First-principles data

| compound | space group | system | method | remark | result |
|---|---|---|---|---|---|
| elementary step CH3C(O)NCH* + O* → CH3C(O)NC* + OH* on Ir(111) | - | - | r2SCAN+rVV10//rev-vdW-DF2 | not checked against measurements | reaction energy (each species adsorbed separately) 0.03 eV |
| gaseous Ge(GeH3)Cl3⁺ | - | doublet, cation of: trichloro(germyl)germane | ωB97X-D3(BJ) | - | Ge-Ge distance 2.692 Å; Ge-Cl distance (center to ligand) 2.080 Å; Cl-Ge-Cl angle (at the central atom) 116 degrees; Cl-Ge-Ge angle (at the central atom) 102 degrees |
| gaseous N,N'-diisopropyl-N'',N''-dimethylguanidine (Hguan) | - | C atom (bonded to H, N and 2 C; C-N 1.45 Å, C-C 1.52 to 1.53 Å), isolated molecule | HSE06 ΔSCF on r2SCAN+rVV10 geometries | - | core-level C 1s binding energy (from the vacuum level, calibrated to one measured line) 290.90 eV; core-level C 1s binding-energy shift (relative to C bonded to 4 H in gaseous CH4) 0.06 eV |
| amorphous In-Ga-Zn oxide (In:Ga:Zn = 1:3:2) | - | 12 In atoms, defect-free, quenched sample 1 | LAK on r2SCAN geometries | such values missed their lab check, which had only other elements; a learned potential made the glass | mean size of the quadrupole coupling C_Q of ¹¹⁵In (over all) 248 MHz; mean size of the quadrupole coupling C_Q of ¹¹⁵In (over the 8 bonded to 5 O) 257 MHz; mean size of the quadrupole coupling C_Q of ¹¹⁵In (over the 3 bonded to 6 O) 217 MHz |
| InGaZnO4 | P2/m | Al on Ga's site next to interstitial O, Ga and Zn ordered in rows, charge +2, C1 symmetry, local vibrational mode: the 2nd highest of 5 | DFT-r2SCAN | - | share of the mode's kinetic energy (on the defect's Al) 0.36; share of the mode's kinetic energy (on an O 1.77 Å from the defect's Al, the higher in share of 2 such) 0.29; share of the mode's kinetic energy (on an O 1.77 Å from the defect's Al, the lower in share of 2 such) 0.25 |
| monoclinic HfO2 | P21/c | F on O's site next to interstitial H, charge 0, on the O site with 3 Hf at 2.04 to 2.14 Å, atom: Hf with 1 H at 2.00 Å, 6 O at 2.08 to 2.24 Å and 1 F at 2.19 Å, 2.0 Å from the defect | r2SCAN ΔSCF | such values missed their lab check, which had only other elements; the frozen core may make Hf's shifts 10 to 20% too large | core-level Hf 4f binding-energy shift (relative to the perfect crystal) 0.00 eV; initial-state part of the Hf 4f shift (relative to the perfect crystal) 0.14 eV; final-state (screening) part of the Hf 4f shift (relative to the perfect crystal) -0.14 eV |
| LN (LiNbO3) | R3c | LiNbO3-type phase, biaxial tension in (10-10), ε_xx = ε_yy, σ_zz = 0, z normal to the plane | DFT-r2SCAN | - | strain normal to the plane (at 6.9% biaxial strain) -3.0 %; strain normal to the plane (at 8% biaxial strain) -3.2 %; strain normal to the plane (at 10% biaxial strain) -3.9 % |
| thermal ALD of Ru on Ru(0001) from Ru(PhEt)(chd), then H2 | - | doses: 10 Pa for 2 s then 100 Pa for 10 s, with 5 s purges, PhEt: ethylbenzene, chd: 1,3-cyclohexadiene | a mean-field microkinetic model on r2SCAN+rVV10//rev-vdW-DF2 (worse than guessing on published processes) | this model missed its lab check; the model has no sink for the precursor's carbon, so any that stays limits growth; no growth of Ru; that may be false, as this functional puts deposition too far uphill | net Ru growth per cycle (100 °C) 0.00 atoms/nm² |
| O_i defect in amorphous In-Ga-Zn oxide, cation ratio In:Ga:Zn = 4:2:3 | - | at a site where it rests at charge 0 as a peroxide ion, with O bonded to Ga at 1.96 Å, In at 2.19 Å, and O bonded to In at 2.09 Å, Zn at 2.19 Å, In at 2.64 Å, Fermi level at the conduction band minimum, against ½O2 | DFT-HSE06 | a learned potential made the glass; not checked against measurements, and a related check on crystals missed; a single hole may be bound too weakly; one site in one model; includes a lasting rearrangement of the glass | formation energy (charge -1) 0.23 eV |
| Mo(110) with a terrace F density of 8.0 per nm² | - | etch step *MoF4 + *F → MoF5(g) (the Mo is an adatom, and takes F from the terrace), surface unit cell of 1.12 nm² | rev-vdW-DF2//r2SCAN+rVV10 | not checked against measurements; the open-shell product is less sure; the product is barely a minimum | desorption energy of the gaseous product 3.22 eV |
| pristine p(2×2)-reconstructed Si(100) with buckled dimers | - | N atom (in C8H24N4Ta; bonded to 2 C and Ta; one of 3 alike) of reacted Ta(NMe2)5 (split into C6H18N3Ta (on Si) and 2 × C2H6N (on Si)), surface coverage 0.85 nm⁻² | HSE06 ΔSCF on r2SCAN+rVV10 geometries | its lab check passed, but had no case like this; other products may be lower | core-level N 1s binding energy (from the vacuum level of the adsorbate-free surface, calibrated to one measured line) 404.38 eV |
| gas-phase dissociative electron attachment e⁻ + HfCl(OMe) → Hf(OMe) + Cl⁻ | - | - | B2GP-PLYP-D3(BJ)//ωB97X-D3(BJ) | not checked against measurements; the spin-orbit correction may lower a closed shell slightly too much | thermochemical threshold energy at 0 K 1.78 eV |
| bare Cu(111) | - | tetrakis(ethylmethylamido)hafnium adsorbed on a full inhibitor layer of pyridine (bound by pyridine → C5H4N* + ½ H2; 4.7 per nm²), 1.48 nm² cell | rev-vdW-DF2//r2SCAN+rVV10 | not checked against measurements | molecular adsorption energy (negative if bound) -0.64 eV |
| hafnium orthosilicate (HfSiO4) | I41/amd | As interstitial, in the most stable geometry along its diffusion pathway | DFT-HSE06 | a rival form or path lies close; not checked against measurements | relaxation volume (charge -1, Fermi level at the valence band top) 17.7 Å³; relaxation volume (charge -1, Fermi level at the conduction band bottom) 13.8 Å³ |
| methylated a-SiO2 (SiOCH model) with 2.8 Si-CH3 and 1.4 OH per nm² | - | bis(ethylcyclopentadienyl)ruthenium adsorbed on a full inhibitor layer of bis(dimethylamino)dimethylsilane (bound by SiMe2(NMe2)2 + H* → SiC4H12N* + C2H7N; 0.7 per nm²), 1.45 nm² surface unit cell | optB88-vdW//r2SCAN+rVV10 | not checked against measurements; one patch of a glass that a learned potential made; the slab may have a lower form | molecular adsorption energy (negative if bound) -1.03 eV |
| clean tungsten (110) surface | - | reaction Mo(NMe2)4 → Mo(NMe2)3* + NMe2* (Mo(NMe2)4 = tetrakis(dimethylamido)molybdenum) at a full inhibitor layer of (dimethylamino)trimethylsilane (bound by SiMe3(NMe2) → SiC5H14N* + ½ H2; 2.0 per nm²), 1.48 nm² surface unit cell | rev-vdW-DF2//r2SCAN+rVV10 | not checked against measurements; a product has no bond to the surface, and might desorb; the inhibitors move aside, over an unknown barrier | reaction energy (from the separated reactants to the adsorbed products) 0.78 eV |
| lead sulphide (PbS) | Fm-3m | 1/6[-1-12](111) slip | DFT-r2SCAN | - | slip vector length 2.439 Å |
| α-Al2O3 | R-3c | interstitial Pt, in its lowest form at each charge | DFT-HSE06 | not checked against measurements | relaxation volume (charge +2, Fermi level at the valence band top) 20.8 Å³; relaxation volume (charge +2, Fermi level at the conduction band bottom) 37.2 Å³; slope of the formation energy with tensile biaxial strain in the (001) plane (charge +2, Fermi level at the valence band top) -242 meV/%; slope of the formation energy with tensile strain under uniaxial stress along [100] (charge +2, Fermi level at the valence band top, minimum over orientations) -144 meV/%; slope of the formation energy with tensile strain under uniaxial stress along [100] (charge +2, Fermi level at the valence band top, maximum over orientations) -43 meV/% |
| production of NH2⁻ plus TiF by dissociative attachment of a free electron to vapor-phase TiF(NH2) | - | - | PBE0-D3(BJ)//ωB97X-D3(BJ) | not checked against measurements | thermochemical threshold energy at 0 K 3.37 eV |
| adsorbate-free Si(100) with dimers buckled in a p(2×2) pattern relative to a-SiO2 (OH coverage 4.1 nm⁻²) | - | initial uptake of SiH3Cl with no inhibitor, 10 Pa precursor partial pressure | transition-state theory on optB88-vdW//r2SCAN+rVV10 (no better than guessing on published processes) | r2SCAN+rVV10 missed its lab check on sticking probabilities; first steps on ideal surfaces, not a film's selectivity; one patch of a glass that a learned potential made; the slab has a lower form; this approach missed its lab check on selectivity | log10 of the uptake rate on bare Si over that on SiO2 (400 °C) 5.8; log10 of the uptake rate on bare Si over that on SiO2 (500 °C) 5.0; log10 of the uptake rate on bare Si over that on SiO2 (600 °C) 3.7 |
| the gas-phase reaction Ir(cod)Cp → Ir(cod) + Cp | - | cod: 1,5-cyclooctadiene | a collision-limit estimate on ωB97M(2)//PBE0-D3(BJ) with Lindemann falloff | not checked against measurements | log10 of an upper bound on the rate constant in s⁻¹ (300 °C, in 100 Pa of N2) -26.1 |
| Pd5HgSe | P4/mmm | r2SCAN structure | LAK + Boltzmann transport with a constant relaxation time | the same calculation in r2SCAN missed its lab check on Hall coefficients for a constant mean free path; a component's sign depends on the scattering that is assumed | ordinary weak-field Hall coefficient at 295 K (negative if electron-like) (field along a) 7.10 ×10⁻¹⁰ m³/C; ordinary weak-field Hall coefficient at 295 K (negative if electron-like) (field along c) 2.92 ×10⁻¹⁰ m³/C; ordinary weak-field Hall coefficient at 295 K (negative if electron-like) (averaged over directions) 5.71 ×10⁻¹⁰ m³/C |
| Al8Mo3 | C2/m | substitutional N (N_Mo) in the off-centre configuration, molybdenum site, Wyckoff 2a, monoclinic angle β = 101° | DFT-PBEsol | not checked against measurements; a host atom left its site as it relaxed | formation energy relative to that of N's most stable site (extreme Al-rich limit, where a native defect costs no energy) 0.12 eV; formation energy relative to that of N's most stable site (extreme Mo-rich limit, where a native defect costs no energy) 2.55 eV; formation energy relative to that of N's most stable site (chemical potentials midway between their two extremes) 1.34 eV |
| elementary step CH3NCN* + * → CH3N* + CN* on Si-terminated CoSi2(111) | - | - | rev-vdW-DF2 | this method missed its lab check | activation barrier from the adsorbed reactant 0.85 eV |
| perovskite SrZrO3 | - | (001) film at -3% biaxial strain, space group P21/m, pseudocubic axes a ≤ b | PBEsol on r2SCAN+rVV10 geometries | this method missed its lab check | optical permittivity along a 4.66; optical permittivity along b 4.67; optical permittivity along c 4.71 |
| hafnium zirconate (HfZrO4) | Pc | La at the Hf position, polar orthorhombic phase, alternating Hf/Zr (001) layers, charge state -1 | DFT-r2SCAN | - | Bader charge of O (one atom 4.6 Å from the defect's centre) -1.33 e |
| Ti substituting for W at the (211) twin boundary in C11b WSi2 | - | one solute atom per 0.85 nm² | RPBE | not checked against measurements | Rice-Wang change in the work of separation per solute atom (negative if embrittling) (solute at its most stable site on either fracture surface) -0.15 eV |
| Pt(CH3)* → Pt* + CH3* on the Si-terminated PtSi(011) surface (b < a < c) | - | - | r2SCAN+rVV10//rev-vdW-DF2 | this method puts whole depositions too far uphill | reaction energy (each species adsorbed separately) -0.62 eV |
| Br atom elimination from ZrClBr3 upon gas-phase electron capture to leave the ZrClBr2⁻ anion | - | - | CCSD(T)//ωB97X-D3(BJ) | not checked against measurements; a ground state's spin is unsure | thermochemical threshold energy at 0 K 2.76 eV |
| LaRhSi3 | I4mm | cell and coordinates from the r²SCAN meta-GGA | r2SCAN + Boltzmann transport with a constant relaxation time | this method missed its lab check on Hall coefficients for a constant mean free path | ordinary weak-field Hall coefficient at 295 K (negative if electron-like) (field along a) 1.28 ×10⁻¹⁰ m³/C; ordinary weak-field Hall coefficient at 295 K (negative if electron-like) (field along c) 4.24 ×10⁻¹⁰ m³/C; ordinary weak-field Hall coefficient at 295 K (negative if electron-like) (averaged over directions) 2.27 ×10⁻¹⁰ m³/C |
| anatase TiO2 with 2 Y for Ti and 1 O vacancy in 8 formula units | - | lowest arrangement found, stress-free, space group P1 | DD-PBE0 on r2SCAN+rVV10 geometries | not checked against measurements; the anatase cell is probably only metastable; the anatase cell is partly reconstructed | calculated band gap 4.66 eV |
| shorted KNbO3 FeCAP (P4mm phase, (001) orientation) with SrO-terminated SrVO3(001) on both sides | - | 17 cation planes thick, ending in NbO2, cubic perovskite SrVO3 strained to fit the film, abrupt single-domain model, planes counted from the interface that the polarization points away from | r2SCAN+rVV10 | not checked against measurements | mean cation Bader charge in cation plane 1 2.80 e; mean cation Bader charge in cation plane 2 0.83 e; mean cation Bader charge in cation plane 3 2.85 e; mean cation Bader charge in cation plane 4 0.83 e; mean cation Bader charge in cation plane 5 2.85 e; mean cation Bader charge in cation plane 6 0.83 e |